DFT (r2SCAN) run on tetragonal CaAgF4 in I4/mcm, no. 140 finished: atomic volume = 13.7 Å3/atom
rev-vdW-DF2 run on trigonal Ti2Cl in P-3m1, no. 164 finished: D_calc = 4.04 g/cm^3, N(EF) = 0.848 per eV per atom
r2SCAN+U run on monoclinic ZnFe3O2(PO4)2 in C2, no. 5 finished: maximum altermagnetic spin splitting = 0.51 eV, mean altermagnetic band splitting = 0.187 eV, energy gain of the most stable altermagnetic configuration over the lowest non-altermagnetic one = 10.7 meV per magnetic atom
r2SCAN+U run on Suzuki-phase Na6FeCl8 finished: D_calc = 2.29 g/cm^3, E_hull (compound itself excluded from the hull) = -3 meV atom⁻¹